Simulation summary

| crystal | space group | system | method | calculated electronic band gap [eV] | experiment |
|---|---|---|---|---|---|
| ZrPd2Zn | P6_3/mmc, No. 194 | - | optB88-vdW | 0.0 | - |
| Ba3SrC8 | C2 | +3.6% shear strain between [100] and [010] | DFT-HSE06 | 3.4 | - |
| Al3NAs2 | I-4m2, No. 119 | - | DFT-HSE06 | 1.0 | - |
| Ca3PdAg2 | P4/mmm, No. 123 | - | DFT-r2SCAN | 0.0 | - |
| NaBO2 | C2/c | on the lattice of AgBO2 | r²SCAN+rVV10 | 4.2 | - |
| IrSF | P3m1, No. 156 | P = 2 GPa | GW (G₀W₀@r²SCAN) | 2.3 | - |
| Ca2TlIO6 | R3, No. 146 | - | DFT-HSE06 | 3.7 | - |
| CaZnGeSe4 | I-4 | - | DSH | 3.5 | - |
| In3BP3Sb | Amm2, No. 38 | - | WC | 0.2 | - |
| V5MoSi2 | P-4m2, No. 115 | - | DFT-HSE06 | 0.0 | - |
| Na2AgInSe2 | P-6m2, No. 187 | - | DFT-HSE06 | 0.0 | - |
| Ca2TeCl2 | P-3m1, No. 164 | in the Sr2TeCl2 lattice | DFT (LDA) | 2.6 | - |
| Ga4P2AsSb | I-4, No. 82 | in the Al4P2AsSb lattice | DFT-HSE06 | 1.4 | - |
| AgRb2VO4 | I-42m, No. 121 | P = 2.5 GPa | DFT-r2SCAN | 2.8 | - |
| gamma-Mg2GeO4 | - | +3.6% axial strain in the [001] direction | DFT-HSE06 | 5.1 | Mg2GeO4 (spinel, Fd-3m): optical gap 5.1 eV (film, spectroscopic ellipsometry) |
| LaN | P63/mmc | on the lattice of YN | DFT-PBEsol | 0.0 | - |